DFT results

- VFePdPt in I-4m2, tetragonal: r2SCAN average interband contribution to Im(ε) in the 800–2500 nm range 40
- Cs2CaI3Br in Immm, orthorhombic: r2SCAN+rVV10 electron effective mass along [010] 0.45 mₑ, electron effective mass along the a axis 0.46 mₑ
- Pa9O2N14 in P-3, trigonal: r2SCAN unscreened intraband plasma energy 1.20 eV, minimum principal-axis bare plasma energy ħω_p,min 1.15 eV, first (lowest) plasmon energy 16.62 eV, opaque-surface solar absorptance α_sol 72 %, T_vis of a 10 nm film 60 %, bandwidth of hyperbolic dispersion 0.00 eV
- β-beryllium hydroxide: r2SCAN E(VB) − E(VB−1) 0.01 eV